Computed values

crystal & space group & system & theory & work function Φ [eV] \\
\hline
Tm2InSi2 & P4/mbm & (110) surface & DFT-r2SCAN & 3.61 \\
FeCoGe2 & P21 & (10-2) surface & DFT-r2SCAN & 4.57 \\